Simulation summary

crystal & symmetry & system & functional & m_e* [m_0] \\
\hline
tetragonal ordered Mg0.8Zn0.2Se & I4/m & - & PBE+D3(BJ) & 0.28 \\
monoclinic GeSiN2O & Cc & -2% uniaxial strain along [010] & BLYP & 0.51 \\
orthorhombic GeS & Pnma & -1.2% biaxial strain in the (100) plane & revPBE & 0.25 \\
rhombohedral Cd4ZnS3Se2 & R3m & - & mBJ & 0.22 \\
monoclinic CdZn2SeTe2 & Cm & +1.2% biaxial strain in the (010) plane & PBEsol & 0.07 \\
monoclinic WMo3S3Te5 & Cm & +1.2% shear strain between [010] and [001] & rVV10 & 0.65 \\
cubic BaZrO3 & Pm-3m & -2.4% uniaxial strain along [111] & revPBE & 0.49 \\
orthorhombic Tl3B2Ta2NbO12 & Amm2 & on the lattice of K3B2Ta2NbO12 & r²SCAN & 0.73 \\